DFT results

When the recoil ejection of OH from the surface of 4H-SiC(0001), with one OH on each top Si atom (kick along the outward normal to the group OH as a whole, which has 1 O-Si bond to the surface and whose O lies 0.41 Å below the highest atom, 0.98 nm² cell at 0 K) is calculated with r2SCAN molecular dynamics (remark: not checked against measurements; the threshold for a recoil of one of its atoms alone could be quite different), the threshold recoil energy is 6.60 eV and the ratio of the threshold recoil energy to the frozen-atom removal energy is 1.14. We ran r2SCAN molecular dynamics on the recoil ejection of Br from the surface of initially bare Si(100), with buckled dimers (p(2×2)), then modified (added HBr: 1.7 per nm²) (kick along the outward normal to the Br atom, which has 1 Br-Si bond to the surface and is outermost, 1.18 nm² cell at 0 K) (remark: this method missed its lab check on differences between elements' cohesive energies) and found that its threshold recoil energy is 4.79 eV and its ratio of the threshold recoil energy to the frozen-atom removal energy is 1.32. When the recoil ejection of N from the surface of bare AlN(10-10) (kick along the outward normal to the N atom, which has 4 N-Al bonds to the surface and lies 0.84 Å below the highest atom, 0.93 nm² cell at 0 K) is calculated with r2SCAN molecular dynamics (remark: not checked against measurements), the threshold recoil energy is 12.2 eV and the ratio of the threshold recoil energy to the frozen-atom removal energy is 1.20. When the recoil ejection of Ti from the surface of initially bare TiN(100), then modified (N replaced by O: 8.4 per nm²) (kick along the outward normal to the Ti atom, which has 2 Ti-N and 3 Ti-O bonds to the surface and lies 0.36 Å below the highest atom, 0.71 nm² cell at 0 K) is calculated with r2SCAN molecular dynamics (remark: not checked against measurements; the free atom's calculated spin isn't the real one's), the threshold recoil energy is 6.60 eV and the ratio of the threshold recoil energy to the frozen-atom removal energy is 0.95. When the recoil ejection of O from the surface of pristine monoclinic HfO2(-111) (O recoil perpendicular to and away from the surface, outermost site, 2 O–Hf surface bonds, cell area 1.31 nm², 0 K) is calculated with r2SCAN molecular dynamics (remark: not checked against measurements), the threshold recoil energy is 10.7 eV and the ratio of the threshold recoil energy to the frozen-atom removal energy is 1.09. When the recoil ejection of SiH from the surface of H/Si0.5Ge0.5(100)-(2×1) at a coverage of 1 H per dimer atom (kick 25° from the outward normal at a random open azimuth to the group SiH as a whole, which has 3 Si-Ge bonds to the surface and whose Si lies 1.47 Å below the highest atom, 1.22 nm² cell at 0 K) is calculated with r2SCAN molecular dynamics (remark: not checked against measurements), the threshold recoil energy is 7.88 eV and the ratio of the threshold recoil energy to the frozen-atom removal energy is 1.21. We ran r2SCAN molecular dynamics on the recoil ejection of F from the surface of initially bare α-quartz SiO2(0001), closed by siloxane bridges, then modified (added HF: 0.7 per nm²) (kick along the outward normal to the F atom, which has 1 F-Si bond to the surface and is outermost, 1.44 nm² cell at 0 K) (remark: not checked against measurements) and found that its threshold recoil energy is 8.13 eV and its ratio of the threshold recoil energy to the frozen-atom removal energy is 1.15. We ran r2SCAN molecular dynamics on the recoil ejection of Cl from the surface of β-Si3N4(0001) with 6.0 Cl and 6.0 NH per nm² (1.50 nm² slab at 0 K, outermost Cl launched along the outward normal, 1 bond to substrate Si) (remark: not checked against measurements; the fragment may still share charge with the slab where its flight was stopped) and found that its threshold recoil energy is 5.58 eV and its ratio of the threshold recoil energy to the frozen-atom removal energy is 1.15.